Simulation summary

crystal & method & closest Ta separation at the diffusion saddle point (lowest-barrier hop) [Å] & vertical distance above the clean surface's outermost atom at the saddle of the minimum-barrier hop [Å] & Bader charge at the transition state of the lowest-barrier hop [e] & magnitude of the Hirshfeld atomic spin population N↑ − N↓ of the adatom at the easiest hop's saddle point [Bohr magnetons] \\
\hline
Al/Ta(110) (single adatom, 3% biaxial tensile strain) & r2SCAN+rVV10 & 2.61 & 1.93 & 0.09 & 0.00 \\